Simulation summary

With r2SCAN+DMFT at 600 K with a fixed double counting, we obtain for Fe14CoSi [Cmmm] a smaller of the magnetic-ion shares of the valence and conduction band edge states in DMFT, taken as 0 when no gap exists or a wide band sets it of 0.00 % and a mean persistent Fe moment (DMFT) of 1.65 Bohr magnetons.